First-principles data

r2SCAN+rVV10 on rescaled r2SCAN geometries predicts that the V_B–F complex in ZrB2 (space group P6/mmm) (remark: not checked against measurements) has a log10 of the vacancy concentration per host atom required to trap 50% of the F at 100 °C of -46.0, a log10 of the vacancy concentration per host atom required to trap 50% of the F at 400 °C of -25.7 and a log10 of the vacancy concentration per host atom required to trap 50% of the F at 800 °C of -16.4.
r2SCAN+rVV10 on rescaled r2SCAN geometries gives F trapped at a vacancy of Al in Ni2Al3 (space group P-3m1) (the lowest of the inequivalent Al sites) (remark: not checked against measurements; includes the vacancy's move to another kind of site) a log10 of the vacancy concentration per host atom required to trap 50% of the F at 100 °C of -11.2, a log10 of the vacancy concentration per host atom required to trap 50% of the F at 400 °C of -6.5 and a log10 of the vacancy concentration per host atom required to trap 50% of the F at 800 °C of -4.4.